Computed values

r²SCAN+rVV10 gives a Si atom (bonded to 3 H and Si; one of 2 alike) of intact adsorbed Si2H6 on amorphous HfO2 with 6.7 F atoms/nm² (areal coverage of 0.84 per square nanometer) (remark: one small patch, and a learned potential made the glass; the surface is metastable, as it has a lower form) a min. Si-H bond distance of 1.48 Å, a Si-H bond length (max) of 1.50 Å, an internuclear distance of the silicon-silicon bond of 2.34 Å and a vertical distance above the highest heavy atom of the adsorbate-free surface of -0.5 Å.